Calculated properties

| Crystal | Space group | Theory | Modulus of rigidity [GPa] | Modulus of elasticity in tension [GPa] |
|---|---|---|---|---|
| Cu3K2CsP2 | R-3m | r²SCAN | 15 | 39 |